When Mg$_{5}$K$_{2}$B$_{4}$N$_{8}$ (C2/c) is calculated with r²SCAN, the ρ is 2.01 g/cm3, the energy relative to the most stable decomposition products is 32 meV atom⁻¹ and the cohesive energy E$_{c}$ is 4.84 eV atom⁻¹.

We ran r2SCAN+rVV10 on the cadmium beryllium sulfide CdBeS$_{2}$ (I$\bar{4}$2d) and found that its ρ is 4.09 g/cm3 and its cohesive energy E$_{c}$ is 3.82 eV atom⁻¹.

When the Fe-Pd compound Fe$_{7}$Pd$_{3}$ (P$\bar{1}$) is calculated with r²SCAN, the ρ is 9.09 g/cm3, the energy relative to the most stable decomposition products is 31 meV atom⁻¹, the cohesive energy E$_{c}$ is 4.55 eV atom⁻¹ and the DOS at the Fermi level is 0.67 per eV per atom.

When the lithium strontium copper arsenide LiSr$_{2}$CuAs$_{2}$ (Pmmn) is calculated with r2SCAN+rVV10, the ρ is 4.83 g/cm3, the energy relative to the most stable decomposition products is 15 meV atom⁻¹ and the cohesive energy E$_{c}$ is 3.69 eV atom⁻¹.

When Zn$_{13}$Cu$_{7}$RhNi$_{7}$Ge$_{4}$ (P4mm) is calculated with r2SCAN+rVV10, the ρ is 8.89 g/cm3, the cohesive energy E$_{c}$ is 3.51 eV atom⁻¹ and the DOS at the Fermi level is 0.347 per eV per atom.

When Zr4Tl2C3 (R-3m) is calculated with r²SCAN, the ρ is 8.68 g/cm3, the cohesive energy E$_{c}$ is 6.29 eV atom⁻¹ and the DOS at the Fermi level is 0.34 per eV per atom.

We ran GGA-PBEsol on the niobium ruthenium silicide Nb$_{11}$RuSi$_{24}$ (C222) and found that its ρ is 5.83 g/cm3, its energy relative to the most stable decomposition products is 16 meV atom⁻¹ and its DOS at the Fermi level is 0.37 per eV per atom.

When the nickel gallium antimonide Ni$_{2}$GaSb (Cmcm) is calculated with r²SCAN, the ρ is 8.30 g/cm3, the energy relative to the most stable decomposition products is 44 meV atom⁻¹, the cohesive energy E$_{c}$ is 3.96 eV atom⁻¹ and the DOS at the Fermi level is 0.55 per eV per atom.

When the Pt-Cu compound Pt$_{4}$Cu (P$\bar{3}$m1) is calculated with r²SCAN, the ρ is 19.09 g/cm3, the energy relative to the most stable decomposition products is 70 meV atom⁻¹, the cohesive energy E$_{c}$ is 5.37 eV atom⁻¹ and the DOS at the Fermi level is 1.20 per eV per atom.

We ran r2SCAN+rVV10 on the lithium strontium bismuth telluride LiSr$_{2}$BiTe (P6$_{3}$/mmc) and found that its ρ is 5.33 g/cm3, its energy relative to the most stable decomposition products is 14 meV atom⁻¹ and its cohesive energy E$_{c}$ is 3.52 eV atom⁻¹.

We ran r2SCAN+rVV10 on Cs3TaO3(O2) (Pnma) and found that its ρ is 5.40 g/cm3, its energy relative to the most stable decomposition products is 55 meV atom⁻¹ and its cohesive energy E$_{c}$ is 4.95 eV atom⁻¹.

We ran r2SCAN+rVV10 on SnSeS (Pnma) and found that its ρ is 5.26 g/cm3, its energy relative to the most stable decomposition products is 75 meV atom⁻¹ and its cohesive energy E$_{c}$ is 3.49 eV atom⁻¹.

When Cs$_{3}$TeSe (P$\bar{6}$) is calculated with r2SCAN+rVV10, the ρ is 4.29 g/cm3, the energy relative to the most stable decomposition products is -1 meV atom⁻¹ and the cohesive energy E$_{c}$ is 2.74 eV atom⁻¹.

In experiments on Ir2Si (Pnma), the density is 17.066 g/cm³ (X-ray). When the iridium silicide Ir$_{2}$Si (P2/m) is calculated with r²SCAN, the ρ is 16.91 g/cm3, the energy relative to the most stable decomposition products is 198 meV atom⁻¹, the cohesive energy E$_{c}$ is 6.67 eV atom⁻¹ and the DOS at the Fermi level is 0.47 per eV per atom.

We ran r²SCAN on BiTlSi$_{2}$O$_{6}$ (C2/c) and found that its ρ is 6.62 g/cm3, its energy relative to the most stable decomposition products is 93 meV atom⁻¹ and its cohesive energy E$_{c}$ is 5.29 eV atom⁻¹.

We ran r²SCAN on the thallium vanadium oxide TlV$_{3}$O$_{8}$ (Cmcm) and found that its ρ is 5.06 g/cm3, its energy relative to the most stable decomposition products is 16 meV atom⁻¹ and its cohesive energy E$_{c}$ is 5.56 eV atom⁻¹.